Calculated properties

Calculations on an In atom (bonded to 5 O; to 4 O without the defect; 2.72 Å from the defect) at interstitial H (charge +1; as a hydroxyl; nearest metals Ga at 2.5 Å, Zn at 2.6 Å, Zn at 2.7 Å, In at 2.7 Å and Zn at 3.1 Å) in amorphous InGaZnO4 (a-InGaZnO4) with LAK on r2SCAN geometries (remark: such values missed their lab check, which had only other elements; a learned potential made the glass) yield a C_Q(¹¹⁵In) of -373 MHz.